Calculated properties

Q: What does PBEsol give for GaCu$_2$In (#123)?
A: The calculated E$_{gap}$ is 0.00 eV.

Q: What does r2SCAN+SOC give for the neutral K$_{Cs}$ defect in CdK$_2$Cs$_2$P$_2$ (#166) (49-atom supercell, referenced to the pure elements) (remark: doubtful: it includes the strain energy of another functional's geometry)?
A: The defect formation energy is 0.08 eV.

Q: What does r2SCAN give for AlPtZr (#190)?
A: The a-axis lattice constant is 7.124 Å and the c-axis length is 7.258 Å.

Q: What does PBEsol give for ZrTaW4 (P63mc)?
A: The cell volume per atom is 17.6 Å³ per atom.

Task: estimate the r2SCAN+D3(BJ) result for an ultrathin sheet of SnHfS$_4$ (#15) (2 ML).
Answer: cleavage energy E$_{cl}$ 0.31 J m⁻²

Q: What does B3LYP give for Cr substituting for In in InNbO4 (P2/c) (1 in 4)?
A: The calculated width of the largest electronic gap close to E$_F$ is 4.371 eV, the calculated energy gap between occupied and unoccupied states is 4.371 eV, the total spin moment m$_s$ of the cell is 3 Bohr magnetons and the max. atomic spin moment m$_s$ is 2.618 Bohr magnetons.

Task: estimate the r2SCAN result for the Ru$_4$TaTi$_3$ (110) surface (#123) (4.3 Å slab) (remark: doubtful).
Answer: near-Fermi-level density of states (DOS, window half-width ≈ 0.2 eV) 0.629 states/eV per atom

Task: estimate the AM05 result for the (11-20) surface of KScSeTe (R3m) (4.1 Å film) (remark: doubtful: it includes the strain energy of another functional's geometry).
Answer: γ$_{surf}$ 0.27 J m⁻²

Q: What does HISS give for the Ga$_3$InN$_4$ (100) surface (#121) (4.6 Å slab)?
A: The VBM depth below vacuum is 5.66 eV.

Q: What does r2SCAN give for the NiPtFeMo (100) surface (#119) (5.4 Å slab)?
A: The average nearest-neighbor distance is 2.567 Å, the slab thickness between the outermost nuclei is 3.716 Å and the smallest interatomic separation is 2.535 Å.

Task: estimate the r2SCAN+D3(BJ)-ATM result for the In$_2$Y$_6$N (111) surface (#225) (5.5 Å slab).
Answer: γ$_{surf}$ 1.18 J m⁻²

Q: What does PBEsol give for a (010) slab of Ni$_5$Ti (~10 Å thick, outermost Ni replaced by Au)?
A: The near-Fermi-level density of states (DOS, window half-width ≈ 0.2 eV) is 0.615 states/eV per atom.